Computed values

beta-Ga2O3 (#12), vacant O site adjacent to Ti incorporated on the Ga sublattice, with the Ga site 6-coordinated by O (⟨d⟩ = 2.00 Å) and the O site 3-coordinated by Ga (⟨d⟩ = 1.87 Å), net spin moment 1 μ_B at q = +2, 0 μ_B at q = +1, q = +2 metastable / r²SCAN (remark: one charge is never the lowest (negative U); the pair isn't bound at some charges; the host also self-traps holes; such energies were too low in their lab check) / vertical hole photoionization energy of the defect in charge state +2: 2.08 eV
alpha-quartz SiO2, C incorporated on the O sublattice adjacent to As incorporated on the Si sublattice, M_tot = 0 μ_B at q = -1, M_tot = 1 μ_B at q = -2, metastable state at q = -1 / r²SCAN (remark: it has rearranged away from the named sites; one charge is never the lowest (negative U); the pair isn't bound at some charges; such energies were too low in their lab check) / E_opt (vertical), electron photoionization to the conduction band from charge -2: 2.72 eV / Eem for hole capture at q = -2 (vertical, if radiative): 3.89 eV
wurtzite ZnO (#186), Re incorporated on the Zn sublattice, net magnetization 2 μB (q = +3), 3 μB (q = +2) / r²SCAN (remark: such energies were too low in their lab check) / E_opt (vertical), electron photoionization to the conduction band from charge +2: 1.22 eV
baddeleyite-type HfO2, Ta incorporated on the Hf sublattice adjacent to N incorporated on the O sublattice, O sublattice position coordinated by 3 Hf atoms, mean separation 2.08 Å, total spin magnetization 1 μB (charge state +3), 0 μB (charge state +2), metastable state of the +3 defect / r²SCAN (remark: one charge is never the lowest (negative U); the pair isn't bound at some charges; the host also self-traps holes; such energies were too low in their lab check) / vertical hole photoionization energy of the defect in charge state +3: 1.82 eV
BN (#216), B interstitial, net magnetization 0 μB (q = +3), 1 μB (q = +2) / HISS (remark: one charge is never the lowest (negative U); such values missed their lab check) / E_opt (vertical), electron photoionization to the conduction band from charge +2: 5.40 eV / Eem for hole capture at q = +2 (vertical, if radiative): 1.26 eV
bixbyite In2O3 (#206), Os incorporated on the In sublattice, In sublattice position coordinated by 6 O atoms, mean separation 2.18 Å, total spin magnetization 2 μB (charge state +3), 3 μB (charge state +2), metastable state of the +3 defect / HISS (remark: the host also self-traps holes; such values missed their lab check) / vertical hole photoionization energy of the defect in charge state +3: 1.51 eV
ZrHfO4 (#7), vacant O site adjacent to Sc incorporated on the Hf sublattice, 2Hf+2Zr-coordinated O site (mean 2.19 Å), net spin polarization 1 μB in the -2 charge state and 0 μB in the -3 charge state, -3 state taken in its metastable configuration / DD-r2SCAN (remark: the pair isn't bound at some charges; such values missed their lab check) / E_opt (vertical), electron photoionization to the conduction band from charge -3: 1.10 eV
4H-SiC (P63mc), C on Si's site next to interstitial F, on the hexagonal site of Si, net spin 1 μB at charge 0 and 0 μB at charge -1, in a metastable form at charge -1 / HSE06 (remark: one charge is never the lowest (negative U); the pair isn't bound at some charges; such energies were too low in their lab check) / E_opt (vertical), electron photoionization to the conduction band from charge -1: 1.21 eV / Eem for hole capture at q = -1 (vertical, if radiative): 1.93 eV
diamond cubic Si (Fd-3m), Bi on Si's site next to C on Si's site, net spin 1 μB at charge 0 and 0 μB at charge -1 / DD-r2SCAN (remark: such values missed their lab check) / E_opt (vertical), electron photoionization to the conduction band from charge -1: 0.30 eV / Eem for hole capture at q = -1 (vertical, if radiative): 0.85 eV / vertical hole photoionization energy of the defect in charge state 0: 1.11 eV
cubic Y2O3 (#206), Bi incorporated on the Y sublattice, Y sublattice position coordinated by 6 O atoms, mean separation 2.28 Å, total spin magnetization 1 μB (charge state -1), 0 μB (charge state -2), metastable state of the -2 defect / HSE06 (remark: one charge is never the lowest (negative U); such energies were too low in their lab check) / E_opt (vertical), electron photoionization to the conduction band from charge -2: 2.32 eV
alpha-Al2O3 (#167), Cu interstitial, M_tot = 1 μ_B at q = 0, M_tot = 0 μ_B at q = -1, metastable state at q = 0 / r²SCAN (remark: one charge is never the lowest (negative U); such energies were too low in their lab check) / E_opt (vertical), electron photoionization to the conduction band from charge -1: 3.60 eV / Eem for hole capture at q = -1 (vertical, if radiative): 3.55 eV
monoclinic ZrO2 (#14), C incorporated on the O sublattice, O sublattice position coordinated by 3 Zr atoms, mean separation 2.09 Å, total spin magnetization 1 μB (charge state +5), 0 μB (charge state +4), metastable state of the +5 defect / r²SCAN (remark: it has rearranged away from the named sites; one charge is never the lowest (negative U); the host also self-traps holes; such energies were too low in their lab check) / vertical hole photoionization energy of the defect in charge state +5: 2.29 eV
cubic Sc2O3 (Ia-3), interstitial H, net spin 0 μB at charge +1 and 1 μB at charge 0 / HSE06 (remark: one charge is never the lowest (negative U); such energies were too low in their lab check) / E_opt (vertical), electron photoionization to the conduction band from charge 0: 5.39 eV / Eem for hole capture at q = 0 (vertical, if radiative): 0.32 eV
CuAu-I ordered GaInAs2 (#115), As-on-Ga antisite, net magnetization 1 μB (q = +1), 0 μB (q = 0) / DD-r2SCAN (remark: such values missed their lab check) / E_opt (vertical), electron photoionization to the conduction band from charge 0: 0.24 eV / Eem for hole capture at q = 0 (vertical, if radiative): 0.42 eV